Within HISS, Hf3Ga2 (P4/mbm) is found to have a volume of 19.2 Å³ per atom. AgInTe2 (Pna21) was studied in evGW0@r²SCAN, where its median energy of the optical transitions equals 4.056 eV. Within HSE06 hybrid DFT, Hf2GaN (P63/mmc) is found to have a calculated band gap of 0.00 eV. Within WC, Cr4Mg (#87) is found to have a density of states within about 0.2 eV of the Fermi level of 0.862 states/eV per atom. Cs4AuH3 (#69) was studied in DFT (PBEsol), where its lattice constant a equals 9.352 Å, its lattice constant b equals 13.03 Å, its lattice constant c equals 18.27 Å, its density equals 4.365 g/cm³ and its mean distance to the nearest neighbour equals 3.182 Å. MgMnCu4Zn2 (#123) was studied in PET-OMat-S (machine-learned potential), where its formation energy equals -0.05 eV per atom. Within PET-OMat-S (machine-learned potential), MoRh (#123) (biaxially strained by -1.6% in the (001) plane) is found to have a volume of 14.5 Å³ per atom. Within r²SCAN+rVV10, CsRbNiC2 (#187) is found to have a calculated band gap of 0.80 eV. Within revM06, ZnInGaSe3Te (#1) is found to have a calculated smallest direct gap of 3.425 eV. MgHgZn3S5 (Imm2) was studied in r2SCAN meta-GGA, where its formation energy equals -0.94 eV per atom. Fr3CuAg2Bi2 (#12) was studied in r2SCAN meta-GGA, where its mean electron effective mass equals 0.19 electron masses. In3Ga2Sb5 (I-4m2) was studied in r2SCAN meta-GGA, where its formation energy equals -0.22 eV per atom.